Within HISS, a 2D sheet of MoCu$_{2}$Br$_{6}$ is found to have an electron affinity χ of 5.9 eV.
The (010) surface of BaCuCrTe3 (space group P21/m) (4.2 Å film) was studied in PBEsol+SOC, where its electron affinity χ equals 4.4 eV.
Within MS2, a (001) slab of monoclinic BeAs$_{2}$ (space group P2$_{1}$/c, #14) (11.0 Å thick) is found to have an electron affinity χ of 4.8 eV.
A slab cut parallel to the (001) plane of AgCsCl$_{2}$ (t ≈ 11 Å, outermost Ag atoms replaced with Cu) was studied in DFT-PBEsol, where its electron affinity χ equals 2.6 eV.
Within DFT-PBEsol, a (11$\bar{2}$0) slab of rhombohedral PdBa$_{2}$Se (space group R$\bar{3}$m, #166) (6.8 Å thick) is found to have an electron affinity χ of 2.8 eV.
Within DFT-r2SCAN, a (100) slab of tetragonal V$_{2}$ZrCaO$_{8}$ (space group I$\bar{4}$m2, #119) (10.5 Å thick) is found to have an electron affinity χ of 4.8 eV.
Within rSCAN, a (11$\bar{2}$0) slab of rhombohedral B$_{2}$PSb (space group R3m, #160) (8.6 Å thick) is found to have an electron affinity χ of 4.8 eV.
A (010) slab of arsenopyrite-type FeAsTe (6.0 Å thick) was studied in v2-sregTM, where its electron affinity χ equals 4.9 eV.
A (100) slab of tetragonal SnCd$_{2}$GeP$_{4}$ (space group I$\bar{4}$, #82) (8.7 Å thick) was studied in DFT-r2SCAN, where its electron affinity χ equals 4.2 eV.
Within DFT-HSE06, a (010)-oriented orthorhombic ordered Rb₀.₅K₀.₅Au surface (space group Amm2) (film thickness 4.7 Å) is found to have an electron affinity χ of 1.5 eV.
Within r²SCAN+rVV10+SOC, a 2D sheet of monoclinic BiAs$_{3}$S$_{6}$ (space group P2$_{1}$/m, #11) (1 ML) is found to have an electron affinity χ of 4.5 eV.
Within r²SCAN+D3(BJ)-ATM, a sheet of Sn5S6Se4 (space group C2/m) (2 layers) is found to have an electron affinity χ of 5.2 eV.
A (001) slab of monoclinic VHfO$_{4}$ (space group P2$_{1}$/c, #14) (14.6 Å thick) was studied in DFT-r2SCAN, where its electron affinity χ equals 4.7 eV.
Within r²SCAN+D3(BJ), a 2D sheet of orthorhombic In$_{2}$S$_{3}$ (space group Pbam, #55) (1 ML) is found to have an electron affinity χ of 4.3 eV.
Within HISS, a (110) slab of cubic BiIrTh (space group F$\bar{4}$3m, #216) (7.2 Å thick) (remark: doubtful: the k-points may have missed a band edge, or a crossing of bands) is found to have an electron affinity χ of 3.6 eV.
A 2D sheet of triclinic Re$_{2}$SSe$_{2}$Te (space group P$\bar{1}$, #2) (1 ML) was studied in rVV10, where its electron affinity χ equals 4.1 eV.
Within r²SCAN+SOC, the (11-20) surface of InBP2 (space group P3m1) (9.0 Å film) is found to have an electron affinity χ of 4.2 eV.
A (010) slab of monoclinic ZrKSe$_{2}$F (space group P2$_{1}$/m, #11) (5.7 Å thick) was studied in HLE16, where its electron affinity χ equals 5.1 eV.
Within DFT-r2SCAN, a (10$\bar{1}$0) slab of trigonal Al$_{2}$GaP$_{3}$ (space group P31m, #157) (11.6 Å thick) is found to have an electron affinity χ of 3.8 eV.
Within DFT-HSE06, a (010) slab of orthorhombic NiBaF$_{4}$ (space group Cmc2$_{1}$, #36) (14.4 Å thick) is found to have an electron affinity χ of 2.8 eV.
The (0001) surface of CmCl3 (space group P63/m) (6.2 Å film) was studied in DFT-PBEsol, where its electron affinity χ equals 4.5 eV.
Within HISS+SOC, the (010) surface of K3LaF6 (space group C2/m) (10.0 Å film) is found to have an electron affinity χ of 1.6 eV.
Within HISS, a (010) slab of monoclinic Ge$_{2}$STe (space group P2$_{1}$/m, #11) (4.0 Å thick) is found to have an electron affinity χ of 4.0 eV.
A (11$\bar{2}$0) slab of hexagonal Hf$_{2}$N$_{2}$Se (space group P6$_{3}$/mmc, #194) (3.6 Å thick) was studied in DFT-r2SCAN, where its electron affinity χ equals 4.3 eV.